formula & space group & theory & theoretical smallest direct gap [eV] & theoretical band-gap energy (incl. SOC) [eV] \\
\hline
I$_{2}$Sr & Pnma & r2SCAN+rVV10 & 4.13 & 3.92 \\